Q: What does r²SCAN give for a Ga atom (bonded to 4 O; 3.83 Å from the defect) at an O vacancy (charge 0; the missing O was bonded to 1 Ga and 2 Zn; nearest metals Zn at 1.7 Å, Ga at 1.9 Å, Zn at 2.5 Å, Zn at 3.3 Å and Ga at 3.8 Å) in low-density a-InGaZnO4 (ρ = 5.53 g/cm³) (remark: such values missed their lab check; a learned potential made the glass; it may ionize in a larger cell)?
A: The quadrupole coupling C_Q of ⁷¹Ga is -9.5 MHz and the field-gradient asymmetry η is 0.74.